Calculated properties

When the electron-induced loss of a singly charged nitrogen cation from gas-phase CF3CN leaving neutral CF3C and 2 free electrons (parent molecule: trifluoroacetonitrile) is calculated with B2GP-PLYP-D3(BJ)//ωB97X-D3(BJ) (remark: this method's mean absolute error is over its lab check's limit), the thermochemical threshold energy at 0 K is 23.74 eV.
We ran r²SCAN-D4//ωB97X-D3(BJ) on the gas-phase dissociative electron attachment e⁻ + W(CO)4(SMe2) → W(CO)4⁻ + Me2S (remark: not checked against measurements) and found that its thermochemical threshold energy at 0 K is -0.39 eV.